{"formula": "MgSO4", "sg": "Pnma", "xc": "r²SCAN with spin–orbit coupling", "VB spin splitting [meV]": 0.00, "valence-band spin-splitting strength αv [eV Å]": 0.00, "conduction-band spin splitting Δc [meV]": 0.00, "spin-splitting parameter α of the conduction band [eV Å]": 0.00}